DFT results

With rev-vdW-DF2, we obtain for the reaction SiH3CH3* → CH3* + SiH3* on Ru/Si-terminated CsCl-type RuSi(110) precovered with 13.4 O per nm² (0.97 nm² cell) (remark: the layer has a lower arrangement that the search missed; the surface itself rearranges; counts from the reactant's rearranged layer; the top may be too high, as its layer is in a higher form than the reactant's; may include a further rebuilding of the surface) a transition-state C–Si bond length for the bond being broken of 2.40 angstrom, a magnitude of the TS imaginary frequency with the slab atoms held fixed of 283 cm⁻¹, a q_Bader(ads) at the TS of -0.06 e and a ZPE correction to the forward barrier of 0.01 eV.